First-principles data

amorphous InGaZnO4 of low density (4.75 g/cm³), O atom (bonded to 3 In and 1 Zn; 3.38 Å from the defect) at an O vacancy holding one H (charge +1; as H on metal; the missing O was bonded to 1 In, 1 Ga and 1 Zn; nearest metals Zn at 1.8 Å, Ga at 2.2 Å, In at 2.2 Å, Ga at 3.2 Å and Zn at 3.7 Å) | r²SCAN (remark: such values missed their lab check; a learned potential made the glass) | nuclear quadrupole coupling constant C_Q of ¹⁷O: 2.32 MHz | asymmetry ηQ of the quadrupole coupling tensor: 0.67
amorphous InZnO_x (In/Zn = 5/1), O atom (of a hydroxyl; neighbours In at 2.25 Å (which has 6 O), In at 2.25 Å (6 O), In at 2.45 Å (5 O); H at 0.987 Å; 0.99 Å from the defect) at an O vacancy holding two H (charge +2; as one H on metal and a hydroxyl; the missing O was bonded to 3 In; nearest metals In at 2.1 Å, In at 2.1 Å, In at 2.3 Å, In at 3.4 Å and In at 3.6 Å) | r²SCAN (remark: such values missed their lab check; a learned potential made the glass; includes a lasting rearrangement of the glass) | nuclear quadrupole coupling constant C_Q of ¹⁷O: -5.63 MHz | asymmetry ηQ of the quadrupole coupling tensor: 0.80
amorphous GaZnO_x (Ga/Zn = 2/1), O atom (bonded to 3 Zn at 1.81 to 1.91 Å), pristine structure from quench run 2 | r²SCAN (remark: such values missed their lab check; a learned potential made the glass) | nuclear quadrupole coupling constant C_Q of ¹⁷O: 5.22 MHz | asymmetry ηQ of the quadrupole coupling tensor: 0.21
amorphous In-Ga-Zn oxide (In:Ga:Zn = 1:1:2), O atom (bonded to 1 In, 1 Ga and 2 Zn; 3.87 Å from the defect) at an O vacancy (charge 0; the missing O was bonded to 1 In, 1 Ga and 2 Zn; nearest metals Zn at 1.8 Å, Ga at 2.1 Å, In at 2.5 Å, Zn at 2.6 Å and Zn at 2.9 Å) | HSE06 on r2SCAN geometries (remark: such values missed their lab check; a learned potential made the glass) | nuclear quadrupole coupling constant C_Q of ¹⁷O: -2.08 MHz
amorphous GaZnO_x (Ga/Zn = 1/1), O atom (bonded to 4 Zn; 3.97 Å from the defect) at interstitial H (charge -1; as H on metal; nearest metals Ga at 1.6 Å, Zn at 2.4 Å, Ga at 3.0 Å, Ga at 3.2 Å and Zn at 3.3 Å) | r²SCAN (remark: such values missed their lab check; a learned potential made the glass; usually not the lowest form at this charge) | nuclear quadrupole coupling constant C_Q of ¹⁷O: -2.73 MHz | asymmetry ηQ of the quadrupole coupling tensor: 0.47
a-In–Ga–Zn–O with cation ratio In:Ga:Zn = 3:1:1, O atom (bonded to 2 In and 1 Ga at 1.83 to 2.19 Å), pristine structure from quench run 4 | HSE06 on r2SCAN geometries (remark: such values missed their lab check; a learned potential made the glass) | nuclear quadrupole coupling constant C_Q of ¹⁷O: 5.77 MHz
amorphous InGaO_x (In/Ga = 1/2), O atom (bonded to 1 In and 2 Ga at 1.86 to 2.16 Å), pristine structure from quench run 1 | HSE06 on r2SCAN geometries (remark: such values missed their lab check; a learned potential made the glass) | nuclear quadrupole coupling constant C_Q of ¹⁷O: 5.57 MHz
a-In–Ga–Zn–O with cation ratio In:Ga:Zn = 1:2:1, O atom (bonded to 1 In, 1 Ga and 2 Zn; 3.14 Å from the defect) at an O vacancy holding one H (charge -1; as H on metal; the missing O was bonded to 1 In, 2 Ga and 1 Zn; nearest metals Zn at 1.8 Å, In at 2.2 Å, Ga at 2.4 Å, Ga at 3.1 Å and Zn at 3.4 Å) | LAK on r2SCAN geometries (remark: such values missed their lab check; a learned potential made the glass; it may ionize in a larger cell; metals trap two of the electrons, and in HSE06 such forms are almost never as stable as charge +1) | nuclear quadrupole coupling constant C_Q of ¹⁷O: 2.22 MHz